DFT results

- H in place of one Ti atom 3.1 Å below the Si/Ti-terminated TiSi(210) surface, axes b < c < a, H sits at the side of the vacancy, whose formation is included: r2SCAN+rVV10 on rescaled rev-vdW-DF2 geometries (remark: the same calculation in rev-vdW-DF2 missed its lab check on pure metals) substitution energy (H taken from gaseous ½ H2, Ti returned to solid Ti) 3.21 eV, segregation energy (from the like site 5.1 Å deep, negative if this site is favored) -0.24 eV
- tetragonal MoSi₂(110) surface (Mo/Si-terminated) containing one Nb-on-Si point defect at a depth of 2.3 Å: rev-vdW-DF2 (remark: this method missed its lab check on pure metals) substitution energy (Nb taken from solid Nb, Si returned to solid Si) 1.73 eV, segregation energy (from the like site 4.5 Å deep, negative if this site is favored) -0.50 eV